Computed values

1. Ca2NiWO6 (No. 12): HSE06 theoretical band gap 4.27 eV